- free-standing ZrO₂ slab (parent phase: monoclinic P21/c, orientation: (-111), cation layers: 6), bare, doped with 1 Nb for Zr and 1 N for O per 44 Å² cell, dopants in the second cation layer: LDA on r2SCAN+rVV10 geometries (remark: the same calculation in r2SCAN+rVV10 missed its lab check) E_seg relative to the middle of the film (negative means favorable) -0.169 eV per Nb